Task: estimate the HSE result for interstitial H near the interface of nitrided SiO2 on the polar faces of 4H-SiC (2.1 Å into the 4H-SiC from interface 2, the C face, (000-1), of 4H-SiC against nitrided SiO2, bonded to 1 C at charge +1, bonded to 1 C at charge -1) (remark: one site in one model; this method missed its lab check).
Answer: isotropic C-13 hyperfine coupling of the atom with the most spin (charge state 0) 91.8 MHz